amorphous In-Ga-Zn-O (In:Ga:Zn = 2:2:1), Ga atom (bonded to 5 O; 3.77 Å from the defect) at interstitial H (charge -1; as H on metal; nearest metals In at 1.9 Å, In at 2.0 Å, In at 2.2 Å, Zn at 2.9 Å and Ga at 3.2 Å) by HSE06 on r²SCAN geometries (remark: such values missed their lab check; a learned potential made the glass; usually not the lowest form at this charge) → nuclear quadrupole coupling constant C_Q of ⁷¹Ga 14.3 MHz
amorphous Ga2O3, Ga atom (bonded to 5 O; 2.66 Å from the defect) at interstitial H (charge -1; as a hydroxyl; nearest metals Ga at 2.2 Å, Ga at 2.7 Å, Ga at 3.0 Å, Ga at 3.2 Å and Ga at 3.3 Å) by DFT-r2SCAN (remark: such values missed their lab check; a learned potential made the glass; metals trap two of the electrons, and in HSE06 such forms are almost never as stable as charge +1; includes a lasting rearrangement of the glass) → nuclear quadrupole coupling constant C_Q of ⁷¹Ga 17.1 MHz, electric field gradient asymmetry parameter 0.40
amorphous In-Ga oxide (In:Ga = 1:5), Ga atom (bonded to 4 O; 2.97 Å from the defect) at interstitial H (charge -1; as a hydroxyl; nearest metals Ga at 2.4 Å, Ga at 2.4 Å, In at 2.5 Å, In at 2.6 Å and Ga at 3.0 Å) by LAK on r²SCAN geometries (remark: such values missed their lab check; a learned potential made the glass; metals trap two of the electrons, and in HSE06 such forms are almost never as stable as charge +1) → nuclear quadrupole coupling constant C_Q of ⁷¹Ga 9.7 MHz
amorphous InGaZnO4 (cooled at 270 K/ps), Ga atom (bonded to 4 O at 1.79 to 1.90 Å), defect-free, quenched sample 3 by HSE06 on r²SCAN geometries (remark: such values missed their lab check; a learned potential made the glass; the sign means little, as η is near 1) → nuclear quadrupole coupling constant C_Q of ⁷¹Ga -17.9 MHz
amorphous In-Ga-Zn-O (In:Ga:Zn = 3:1:1), Ga atom (bonded to 4 O; 3.96 Å from the defect) at interstitial H (charge -1; as H on metal; nearest metals In at 1.7 Å, In at 2.1 Å, In at 3.1 Å, In at 3.5 Å and Ga at 4.0 Å) by HSE06 on r²SCAN geometries (remark: such values missed their lab check; a learned potential made the glass; usually not the lowest form at this charge; includes a lasting rearrangement of the glass; the sign means little, as η is near 1) → nuclear quadrupole coupling constant C_Q of ⁷¹Ga 15.6 MHz
amorphous In-Ga-Zn-O (In:Ga:Zn = 1:3:2), Ga atom (bonded to 5 O; to 4 O without the defect; 3.39 Å from the defect) at interstitial H (charge -1; as a hydroxyl; nearest metals Zn at 2.6 Å, Ga at 2.6 Å, Ga at 2.7 Å, In at 3.3 Å and In at 3.3 Å) by LAK on r²SCAN geometries (remark: such values missed their lab check; a learned potential made the glass; metals trap two of the electrons, and in HSE06 such forms are almost never as stable as charge +1) → nuclear quadrupole coupling constant C_Q of ⁷¹Ga -30.0 MHz
amorphous In-Ga-O with In:Ga = 3:1, Ga atom (bonded to 5 O at 1.89 to 2.00 Å), quenched structure 1, no defects by r²SCAN with semicore states (remark: such values missed their lab check; a learned potential made the glass; the sign means little, as η is near 1) → nuclear quadrupole coupling constant C_Q of ⁷¹Ga 25.8 MHz
amorphous Ga-Zn-O with Ga:Zn = 2:1, Ga atom (bonded to 4 O at 1.82 to 1.89 Å), quenched structure 1, no defects by HSE06 on r²SCAN geometries (remark: such values missed their lab check; a learned potential made the glass; the sign means little, as η is near 1) → nuclear quadrupole coupling constant C_Q of ⁷¹Ga 16.2 MHz